A surface Ti atom (bonded to 5 N, and to F of the adsorbate; 0.1 Å below the adsorbate-free surface's top heavy atom; one of 4 alike) beside intact adsorbed SiF4 on bare TiN(100) surface (adsorbate coverage of 0.86 per nm²) was studied in RPBE ΔSCF on r2SCAN+rVV10 geometries (remark: its lab check passed, but had no case like this; its calibration, in a metal, may not carry over), where its Ti 2p3/2 BE (vs. E_F, one-point calibration to experiment) equals 454.81 eV.

Within RPBE ΔSCF on r2SCAN+rVV10 geometries, a surface Ti atom (bonded to 8 Si, and to F of the adsorbate; 2.1 Å below the adsorbate-free surface's top heavy atom) beside intact adsorbed MoF6 on pristine C54 TiSi2(001) (adsorbate coverage of 0.64 per nm²) (remark: its lab check passed, but had no case like this; the thin slab distorts; the surface is metastable, as it has a lower form; partly dissociated, with a bond stretched by over 18%; its calibration, in a metal, may not carry over; at best metastable, as a reacted form is lower; a bond of the surface opens) is found to have a Ti 2p3/2 BE (vs. E_F, one-point calibration to experiment) of 453.95 eV.